Computed values

Q: What does r2SCAN give for the manganese nickel gallium germanide Mn2Ni4GaGe in P4/mmm?
A: The largest atomic magnetic moment is 3.61 μB, the spontaneous magnetization is 1.13 T, the absolute value of the spin polarization at E_F is 6 % and the E(lowest non-FM order) − E(FM) is 62 meV per magnetic atom.